Within binary-encounter-Bethe (BEB) theory on Hartree-Fock orbitals with an ωB97M-V threshold, gaseous B(vinyl)2 (name: divinylboron) (remark: not checked against measurements) is found to have an electron-impact ionisation rate coefficient for Maxwellian electrons at kT = 2 eV of 1e-15 m³/s, an electron-impact ionisation rate coefficient for Maxwellian electrons at kT = 3 eV of 4.8e-15 m³/s, an electron-impact ionisation rate coefficient for Maxwellian electrons at kT = 5 eV of 2.1e-14 m³/s and an electron-impact ionisation rate coefficient for Maxwellian electrons at kT = 10 eV of 9.1e-14 m³/s.

Within PBE0-D3(BJ)//ωB97X-D3(BJ), the gas-phase dissociative electron attachment e⁻ + GeMe(SiH3) → GeMe + SiH3⁻ (remark: not checked against measurements) is found to have a 0 K thermochemical threshold energy of 1.05 eV.

Within ωB97M-V/SMD//B3LYP-D4, the aqueous cleavage of the Hf-O bond of Hf(OH)3-OAl(OH)2(H2O) (a cluster model of doped or mixed HfO2) by acid hydrolysis with H3O⁺ (3 further explicit waters, etchant at 1 mol/L, hydrolysis) (remark: this method missed its lab check; the metal has fewer neighbors than in many solids, so may react far more easily than its film; the metal may hold too few waters; ωB97M-V's barriers on metals are below measured ones; forms with a further bridge, which can be much lower, were left out) is found to have a gas-phase electronic contribution to ΔG‡ at 25 °C of 84.0 kJ/mol, a solvation part of ΔG_act (continuum model, T = 25 °C) of -49.0 kJ/mol, a zero-point energy contribution to the Gibbs free energy of activation at 25 °C of 3.3 kJ/mol, a finite-temperature enthalpy correction to the Gibbs free energy barrier (without ZPVE) at 25 °C of -3.7 kJ/mol and an entropy correction (-TΔS) to the Gibbs activation energy at 25 °C of 9.5 kJ/mol.

The reaction O-H* + SiH2I2 → O-SiH2I* + HI on methylated amorphous SiO2 (a model of SiOCH), with 2.8 Si-CH3 and 1.4 OH per nm² (1.45 nm² cell) was studied in rev-vdW-DF2//r2SCAN+rVV10 (remark: not checked against measurements; one patch of a glass that a learned potential made; the slab may have a lower form), where its ΔEr for forming the adsorbed products from the non-interacting reactants equals -0.65 eV, its ΔE, separated reactants → separated products equals -0.48 eV and its energy cost of desorbing the volatile by-product equals 0.16 eV.

the fragmentation of surface-bound Al(CH3)3 into surface-bound Al(CH3)2 and CH3 on the (111) face of rhodium initially covered by 3.0 CH3/nm² (in-plane cell area 1.01 nm²) was studied in harmonic transition-state theory on optB88-vdW//rev-vdW-DF2 (remark: the same calculation in rev-vdW-DF2 missed its lab check on clean surfaces' barriers; the layer rearranges into a higher form than its reference, and a lower one may exist; the search may have missed a lower arrangement of the layer; only an estimate, as no saddle converged; may be too fast, as any rise to the separated fragments isn't counted), where its log₁₀ of the forward rate constant kf (s⁻¹) at 200 °C equals 12.8, its log₁₀ of the forward rate constant kf (s⁻¹) at 300 °C equals 12.8, its log₁₀ of the forward rate constant kf (s⁻¹) at 400 °C equals 12.9 and its base-10 logarithm of the reaction probability per incident gas molecule at 300 °C, if not blocked by the layer equals 0.0.

Chromium incorporated on the hafnium sublattice (Cr_Hf) in HfZrO4 in Pc (ordered alloy, ground-state structure in each charge state) was studied in HSE06 (remark: not checked against measurements), where its defect relaxation volume in charge state -2 at EF = E_VBM equals 3.1 Å3 and its relaxation volume in charge state -2 with the Fermi level at the conduction band minimum equals -0.4 Å3.

the gas-phase dissociative ionization e⁻ + Zr(OEt)2 → Zr(OEt) + OEt⁺ (rearranged) + 2 e⁻ was studied in PBE0-D3(BJ)//ωB97X-D3(BJ) (remark: not checked against measurements; a ground state's spin is unsure), where its 0 K thermochemical threshold energy equals 11.26 eV.

Within ωB97M-V//ωB97X-D3(BJ), the removal of one chlorine atom from an isolated MoCl2Br molecule to leave MoClBr (remark: not checked against measurements) is found to have a ΔE_diss(0 K) of 3.91 eV.

A nitrogen-on-silicon antisite (N_Si) in β-Si3N4 (M_tot = 1 μ_B at q = -2, M_tot = 0 μ_B at q = -3) was studied in r2SCAN (remark: such values missed their lab check), where its Franck–Condon relaxation energy in charge state -2 after a vertical transition from charge state -3 equals 1.70 eV, its S (q = -2, from the q = -3 geometry) equals 30, its effective vibrational quantum ħΩ at charge -2 along the generalized coordinate Q between charge states -2 and -3 equals 52 meV, its Franck–Condon relaxation energy in charge state -3 after a vertical transition from charge state -2 equals 1.66 eV, its S (q = -3, from the q = -2 geometry) equals 24 and its effective vibrational quantum ħΩ at charge -3 along the generalized coordinate Q between charge states -2 and -3 equals 64 meV.

A Zn atom (neighbours O at 1.99, 1.99 and 2.00 Å; H at 1.59 Å; nearest metal Zn at 2.69 Å; 1.59 Å from the defect) at an O vacancy holding two H (charge 0; as two H on metals; the missing O was bonded to 1 Ga and 3 Zn; nearest metals Zn at 1.7 Å, Zn at 1.9 Å, Zn at 2.5 Å, Ga at 3.1 Å and In at 3.4 Å) in amorphous InGaZnO4 was studied in r2SCAN (remark: such values missed their lab check; a learned potential made the glass), where its electric quadrupole interaction constant C_Q(⁶⁷Zn) equals -19.5 MHz and its asymmetry parameter η of the electric field gradient tensor equals 0.29.

monoclinic (P21/c) HfO2 with Te on 12.5% of the cation sites (stress-free, one quasi-random Hf28Te4O64 cell) was studied in r2SCAN, where its ⟨ε^S⟩, static relative permittivity equals 21.4, its lowest principal low-frequency permittivity at constant strain, electronic plus ionic equals 18.2, its intermediate principal clamped static permittivity ε^S equals 22.0 and its ε_max^S (static, largest principal value) equals 24.2.

Within DD-RSH-CAM, chlorine in an interstitial position (Cl_i) in ferroelectric LiNbO3 in R3c (remark: a lower state may be missing; the guest may have taken a host atom's site; this method missed its lab check) is found to have an ε(+/3+) − Ev of 2.72 eV, an Ec − ε(+/3+) of 3.57 eV, an ε(−/+) − Ev of 3.63 eV and an Ec − ε(−/+) of 2.66 eV.

Within PBE0-D3(BJ), the gas-phase reaction [AlCl2(OtBu)]2 → 2 AlCl2(OtBu) (remark: not checked against measurements) is found to have a dissociation enthalpy at 298 K of 313.6 kJ/mol and an entropy of reaction at 298 K and 1 bar of 231 J/(mol K).

the reaction AlH3(N(CH3)3)* → AlH2(N(CH3)3)* + H* on Ru(0001) was studied in optB88-vdW//rev-vdW-DF2 (remark: the same calculation in rev-vdW-DF2 missed its lab check; it probably has a faster way to split), where its activation energy from the adsorbed reactant equals 0.12 eV and its Ea,app (from the gas-phase reactant) equals -3.84 eV.

the transition state for the gas-phase silylation reaction Al(CH3)3 + Si2H6 → Al(SiH3)(CH3)2 + SiH3CH3 (via the spin-singlet route) was studied in ωB97X-D3(BJ), where its r_Al–C (breaking bond) equals 2.12 angstrom, its Mayer bond order of the scissile aluminum–carbon bond equals 0.54, its length of the Si-Si bond being cleaved equals 2.63 angstrom, its MBO(Si–Si) for the bond being broken equals 0.56, its bond-forming Al···Si distance equals 2.50 angstrom and its Mayer bond order of the developing aluminum–silicon bond equals 0.46.

Within RPBE-D3//r2SCAN+rVV10, clean Si0.5Ge0.5(100)-p(2×2) with buckled dimers and adsorbed GeH4 (associative (non-dissociative) adsorption at 0.82 nm⁻²) (remark: the same calculation in r2SCAN+rVV10 missed its lab check; one random arrangement of the alloy) is found to have an adsorption energy (negative if bound) of -0.28 eV.

an O vacancy near the interface of amorphous Al2O3 on amorphous SiO2 (1.4 Å into the amorphous SiO2 from interface 2, at a site bonded to 1 Al + 1 Si) was studied in HISS (remark: one site in one model; shallow levels aren't counted), where its lowest-formation-energy charge state with the Fermi level at the valence band edge of amorphous Al2O3 equals 2 e and its most stable charge state when EF lies at the CBM of a-Al2O3 equals 0.00 e.

Within r2SCAN on r2SCAN+rVV10 geometries, an N atom (bonded to 3 H, and to Al of the surface) of intact adsorbed NH3 on bare Al(111) (coverage 0.91 per nm²) is found to have a N Bader charge (ground state) of -1.42 e, a final-state Bader charge of N, including the core-hole charge of -1.52 e and an increase in the adsorbate's Bader electron population with the core hole (an overestimate of the charge transfer) of 0.57.

Within DD-RSH-CAM, oxygen in an interstitial position (O_i) in alpha-GeSe (remark: a lower state may be missing; a charge may not be stable; this method missed its lab check) is found to have an ε(2−/0) − Ev of 1.05 eV and an Ec − ε(2−/0) of 0.25 eV.

An In atom (bonded to 5 O; 3.32 Å from the defect) at interstitial H (charge -1; as H on metal; nearest metals Ga at 1.6 Å, In at 2.5 Å, Zn at 3.3 Å, Zn at 3.3 Å and In at 3.3 Å) in a-InGaZnO (In:Ga:Zn = 2:2:1) was studied in r2SCAN (remark: not checked against measurements; a learned potential made the glass; usually not the lowest form at this charge; without the cell's charged background, about 0.2 eV higher per unit of positive charge; with the core hole its sign may differ), where its initial-state In 1s core-level shift (CLS) from the mean In binding energy in the defect-free film equals -0.33 eV and its initial-state indium 1s core-electron binding energy minus that of the same atom without the defect equals -0.10 eV.

gaseous SnCl2(NHMe2)⁺ (doublet, cation of: dichloro(dimethylamine)tin) was studied in ωB97X-D3(BJ), where its zero-point vibrational energy equals 2.692 eV.

gaseous Ir(acac)⁻ (quartet, anion of: (acetylacetonato)iridium) was studied in ωB97X-D3(BJ) (remark: a ground state's spin is unsure), where its zero-point vibrational energy equals 3.011 eV.

the elementary step CH3C* → CH3* + C* on RuAl(100) with Al termination was studied in harmonic transition-state theory on optB88-vdW//rev-vdW-DF2 (remark: the same calculation in rev-vdW-DF2 missed its lab check on barriers), where its log₁₀ of the forward rate constant kf (s⁻¹) at 200 °C equals 0.8, its log₁₀ of the forward rate constant kf (s⁻¹) at 300 °C equals 3.1, its log₁₀ of the forward rate constant kf (s⁻¹) at 400 °C equals 4.7 and its log10 of the reverse rate constant in s⁻¹ at 300 °C, per site at unit coverages equals 0.2.

Within r2SCAN, an O vacancy (charge +1; the missing O was bonded to 2 In and 1 Zn; nearest metals Zn at 1.7 Å, In at 1.8 Å, In at 2.3 Å, In at 3.3 Å and Zn at 3.6 Å) in amorphous indium zinc oxide with an atomic In:Zn ratio of 1:2 (remark: not checked against measurements; a learned potential made the glass; this form is never the stable one in HSE06) is found to have a square root of the second central moment of the full EPR spectrum due to In, Ga and H hyperfine interactions of 210.5 mT, a standard deviation of the complete electron paramagnetic resonance line shape from hyperfine coupling to all indium, gallium and hydrogen nuclei but the single largest contributor of 7.0 mT and a spin participation ratio (as a fraction of a cell of about 160 atoms) of 0.070.

a missing oxygen atom near the interface of o-HfO2(100) on a-SiO2 (0.7 Å into the orthorhombic HfO2 from interface 1, total charge 0, reaction: among the atoms of the O vacancy + H2, a step that breaks O-Si and forms Hf-O and Hf-H) was studied in HISS (remark: one path at one site in one model; a more direct path may be much lower; a doubtful saddle; no saddle lies above both ends; not checked against measurements), where its transition-state energy relative to the isolated neutral site and gas-phase H2 equals -0.21 eV.

the aqueous cleavage of the Si-N bond of SiF3-NHSiH3 (a cluster model of silicon nitride) by water (helped by NH4⁺) (3 further explicit waters, etchant at 1 mol/L, associative path) was studied in LC-ωPBE-D3(BJ)/SMD//B3LYP-D4 (remark: this method missed its lab check; the change with temperature is unreliable; ωB97M-V's Si-N barriers are far below those from measured etch rates), where its log10(k_Eyring/s⁻¹) per bond at 80 °C with 1 mol/L etchant equals 6.3.

Vacancy-mediated migration of tungsten in TiB2 in P6/mmm (Ti-site species + V_Ti pair, chemical-potential range cut off by elemental precipitation or spontaneous vacancies, stability against other compounds not imposed) was studied in r2SCAN (remark: this method missed its lab check; may not be converged with the cell's size; diffusion in real samples may be far faster), where its Ti-rich activation energy for diffusion via equilibrium vacancies equals 12.36 eV and its B-rich activation energy for diffusion via equilibrium vacancies equals 9.00 eV.

Within HSE06, F on O's site next to a vacancy of Al in alpha-Al2O3 in R-3c (in its lowest form at each charge) (remark: the supercell may bias an open shell's anisotropy; not checked against measurements) is found to have a biaxial strain coefficient of the formation energy, (001) plane, tensile strain positive, charge state q = 0 of -67 meV/%, a minimum ∂E_form/∂ε over orientations, uniaxial tension along [100] with lateral relaxation, charge state 0 of -40 meV/% and a strain derivative of the defect formation energy for uniaxial stress along [100] (tensile strain positive), charge state 0, maximum over defect orientations of -7 meV/%.

The reaction Ir* + 3 HCOOH(g) → Ir(HCOO)3(g) + 1.5 H2(g) at the added Ir atom (originally bonded to 3 Ir) on Ir(111) with an adatom (surface area of 1.59 nm² per cell) was studied in r2SCAN+rVV10 (remark: not checked against measurements), where its overall reaction energy per removed atom equals 0.89 eV.

An ordered monolayer of the sulfonic acid C4H10O3S (R-SO3H → RSO3* + ½ H2, R = butyl) on bare W(110) (3.54 molecules per nm², 1 per cell) was studied in rev-vdW-DF2 (remark: this kind of calculation missed its lab check), where its monolayer height, measured from the uncoated surface's highest atom to the molecules' highest atom with H omitted equals 5.9 angstrom.

O-deficient, In-doped monoclinic Hf0.5Zr0.5O2 (P21/c), 18.8% of cation sites holding In and 4.69% of O sites empty for charge neutrality (σ = 0, single SQS configuration, Hf13Zr13In6O61) was studied in HSE06 (remark: not checked against measurements), where its shortest axis of the pseudocubic unit cell equals 5.179 angstrom, its second-longest pseudocubic lattice parameter equals 5.179 angstrom and its longest pseudocubic lattice constant equals 5.325 angstrom.

the reaction Mo(s) + MoO2Br2(g) → MoBr2(s) + MoO2(s) was studied in optB88-vdW//rev-vdW-DF2 (remark: this method missed its lab check, putting depositions too far uphill), where its electronic energy change of the reaction, ΔE equals -2.78 eV, its free energy change of the reaction at 200 °C, 1 bar of each gas equals -1.59 eV, its free energy change of the reaction at 300 °C, 1 bar of each gas equals -1.35 eV and its free energy change of the reaction at 400 °C, 1 bar of each gas equals -1.12 eV.